AuCu2Zn [Pmm2]
functional: MACE-MPA-0 (machine-learned potential)
volume: 14.1 Å³/atom

ordered CaAl1.5Ga0.5B2O7 [R3]
functional: GGA-PBEsol
volume: 13.3 Å³/atom